Calculations on the (010) surface of HfTiSi4 in Amm2 (5.4 Å film) with BLYP (remark: doubtful: it includes the strain energy of another functional's geometry) yield a surface energy of 1.48 J/m².

With r2SCAN, we obtain for a neutral Si-on-Al antisite (6-fold site) in sillimanite (Al2SiO5) in Pnma (32-atom cell, from the pure elements) a defect formation energy of 5.80 eV.

Calculations on a sheet of SnGeSe2 in Pmc21 (1 layer) with rev-vdW-DF2 yield a mean distance to the nearest neighbour of 2.623 Å, a height between the outermost atoms of 2.699 Å, a lattice constant a of 4.090 Å and a lattice constant b of 4.389 Å.

Calculations on the (110) surface of PtNiZn2 in Pmmm (10.7 Å film) with PBEsol yield a mean distance to the nearest neighbour of 2.514 Å, a distance between the film's outermost nuclei of 8.756 Å and a shortest distance between two atoms of 2.428 Å.

Calculations on Cr_{W} in WMo2 intermetallic in P-3m1 (Cr doping level: 25%) with r2SCAN yield a lattice constant a of 4.434 Å, a lattice constant c of 2.722 Å, a mean distance from the doped site to its 8 nearest neighbours of 2.701 Å and a change in volume per atom of -2.217 %.

With optB88-vdW, we obtain for an ultrathin sheet of TiSSe in P6_3mc (3L) (remark: doubtful) a work function of 5.61 eV.

Calculations on the (110) surface of Ac in Fm-3m (9.8 Å film) with LDA (remark: doubtful) yield a density of states within about 0.2 eV of the Fermi level of 1.938 states/eV per atom.

Calculations on the (001) surface of HfO2 in Pbca (5.1 Å film) with PBE yield an ionization potential of 7.13 eV.

Calculations on Zn_{Li} in ilmenite-type lithium metaarsenate (Zn doping level: 25%) with rSCAN yield a calculated widest gap near the Fermi level of 3.186 eV and a calculated gap between filled and empty levels of 0.000 eV.

With PBEsol, we obtain for the (010) surface of InAlPAs in Pm (18.4 Å film) a surface energy of 0.69 J/m².

With rigid-ion Morse (force field), we obtain for Sn3Si2GeO12 in P2 (remark: doubtful: the cell and its end members may not have kept one structure) an energy of mixing from SnSiO4 and SnGeO4 in the P2 structure of 0.210 meV/atom.

With r2SCAN, we obtain for Nb2CN in Pmmn a density of states within about 0.2 eV of the Fermi level of 0.397 states/eV per atom.